Simulation summary

The band of the antisymmetric Si-N stretch of N bonded to Hf and three Si (mixed with the Si-N stretch of NH bonded to Hf and Si; the lower in wavenumber of 2 such; one mode per cell) at the reacting site after the step N-Hf(NH2)(NMe2)2* + NH3 → N-Hf(NH2)2(NMe2)* + HNMe2 (earlier: Hf(NMe2)4 binds at N-H and loses NMe2 as HNMe2, then NH3 replaces the grafted group's NMe2 with NH2, releasing HNMe2) on β-Si3N4(0001) covered with NH2 (6.0 nm⁻²) and NH (6.0 nm⁻²) (cell covering 1.5 square nanometres) was studied in DFT-PBEsol (remark: not checked against measurements; another conformer than in r2SCAN+rVV10; the product may have lower forms), where its surface-normal component of the infrared intensity per cell equals 47 km/mol.
The band of the antisymmetric deformation of CH3 bonded to Si (6 modes per cell) at the reacting site after the step O-H* + SiMe3(NMe2) → O-SiMe3* + HNMe2 on Si(111), with one OH on each top Si atom (1.2 nm² cell) was studied in r2SCAN+rVV10 (remark: not checked against measurements; an idealized termination; the product may have lower forms), where its surface-normal component of the infrared intensity per cell equals 10 km/mol.
The band of the O-H stretch of weakly hydrogen-bonded OH bonded to Si (one mode per cell) at the reacting site before the step O-H* + O-HfI3* → (O)2HfI2* + HI (earlier: HfI4 binds at O-H and loses I as HI) on amorphous SiO2 with 4.1 OH/nm² (cell covering 1.5 square nanometres) was studied in DFT-PBEsol (remark: not checked against measurements; one small patch, and a learned potential made the glass), where its surface-normal component of the infrared intensity per cell equals 230 km/mol.
The band of the C-C stretch of CH bonded to two C and Ru (the 3rd highest in wavenumber of 4 such; one mode per cell) at the reacting site after the step RuCp2 → Ru(C5H5)* + C5H5* on Ru(0001) with hcp-site O at one-quarter-monolayer coverage in a (2×2) arrangement (cell covering 1.0 square nanometres) was studied in r2SCAN+rVV10 (remark: not checked against measurements; the product may have lower forms), where its surface-normal component of the infrared intensity per cell equals 6.6 km/mol.
Within r2SCAN+rVV10, the band of the Si-O stretch of O bonded to Ga and Si (mixed with the Ga-O stretch of O bonded to Ga and Si; 2 modes per cell) at the reacting site after the step O-H* + O-SiMe2(NMe2)* → (O)2SiMe2* + HNMe2 (earlier: SiMe2(NMe2)2 binds at O-H and loses NMe2 as HNMe2) on amorphous InGaZnO4 with 6.9 OH/nm² (cell covering 1.2 square nanometres) (remark: not checked against measurements; one small patch, and a learned potential made the glass; the product may have lower forms) is found to have a surface-normal component of the infrared intensity per cell of 140 km/mol.